First-principles data

When Ge5Si2C in P3m1 (-0.5% equibiaxial strain in (0001)) is calculated with LDA, the electronic DOS in a window of about ±0.2 eV centered on the Fermi energy is 0.087 states/eV per atom, the E_strained − E_unstrained is 0.688 meV/atom and the mean biaxial stress (tension positive) is -1.029 GPa.